Boltzmann equation in r²SCAN gives YbYHf2Si8C3N11 (P1) (temperature: 300) a directionally averaged lattice contribution to the thermal conductivity at 300 K (DFT, r2SCAN) of 2.39 W/m·K, a lattice thermal conductivity along the least conductive direction at 300 K (BTE, r2SCAN) of 2.09 W/m·K, a max/min LTC anisotropy at 300 K (DFT-r2SCAN + BTE) of 1.24, a mean relative phonon linewidth at 300 K (r2SCAN) of 2.2 % and a ratio of coherence conductivity κc to total lattice thermal conductivity κL at 300 K (BTE with the r2SCAN functional) of 18.77 %.